Computed values

[RPBE] cubic aluminium nitride in #216, under uniaxial tension along [110], all other stress components relaxed (remark: not checked against measurements): engineering tensile strain at peak stress = 19.3 %
[r²SCAN] cubic vanadium monocarbide in #225, under uniaxial tension along [111], all other stress components relaxed (remark: not checked against measurements; run without spin, though a magnetic state lies lower at the highest stress; in r2SCAN an instability sets in before the peak): engineering tensile strain at peak stress = 35 %
[GGA-PBEsol] hexagonal dipalladium silicide in #189, structure type Fe₂P, tensile axis ∥ [101̄0], other σij = 0 (remark: not checked against measurements; in r2SCAN an instability sets in before the peak): engineering tensile strain at peak stress = 52.5 %
[RPBE] BaSnO3 in Pm-3m, cubic perovskite structure, in tension along [100], other stresses relaxed (remark: not checked against measurements; in r2SCAN an instability sets in before the peak): engineering tensile strain at peak stress = 22.5 %
[RPBE] MoSi2 in P6222, C40 structure, in tension along [0001], other stresses relaxed (remark: not checked against measurements; treated as a metal, though r2SCAN gives it a small gap; in r2SCAN an instability sets in before the peak): engineering tensile strain at peak stress = 27.5 %
[RPBE] Rh in Fm-3m, in tension along [211], other stresses relaxed (remark: not checked against measurements; in r2SCAN an instability sets in before the peak): engineering tensile strain at peak stress = 15 %
[r²SCAN] hexagonal zirconium boride in #191, structure type AlB₂, tensile axis ∥ [21̄1̄0], other σij = 0 (remark: not checked against measurements; in r2SCAN an instability sets in before the peak): engineering tensile strain at peak stress = 25 %
[optB88-vdW] SnS2 in P-3m1, 1T polytype, in tension along [2-1-10], other stresses relaxed (remark: not checked against measurements; in r2SCAN+rVV10 an instability sets in before the peak): engineering tensile strain at peak stress = 27.5 %
[GGA-PBEsol] cubic gallium(III) nitride in #216, under uniaxial tension along [111], all other stress components relaxed (remark: not checked against measurements): engineering tensile strain at peak stress = 13.8 %
[GGA-PBEsol] cubic BZO in #221, cubic perovskite phase, loaded in tension along [111] under uniaxial-stress conditions (remark: not checked against measurements; in r2SCAN an instability sets in before the peak): engineering tensile strain at peak stress = 50 %
[RPBE] GaSb in F-43m, in tension along [110], other stresses relaxed (remark: not checked against measurements): engineering tensile strain at peak stress = 22.5 %
[GGA-PBEsol] SiC in F-43m, in tension along [221], other stresses relaxed (remark: not checked against measurements): engineering tensile strain at peak stress = 17.5 %